Simulation summary

According to r2SCAN+rVV10, one Ne atom in non-crystalline Sc₂O₃ (at one cell's lowest site, centred 1.94 Å from the nearest atom of the undisturbed glass, closest contact Ne to O 2.42 Å, at rest) (remark: a learned potential made the glass; bonds of the glass change) has a Bader atomic charge Q(Ne) of -0.06 e, a largest shift in position of a host atom of 0.51 Å and a ΔE_strain of the amorphous host of 0.24 eV.